francium cadmium chloride FrCdCl3 (Pm-3m) / PBEsol+D3(BJ)+SOC / formation energy: -1.6 eV per atom
Y2SeS2 (C2/c) / r2SCAN+SOC / formation energy: -2.3 eV per atom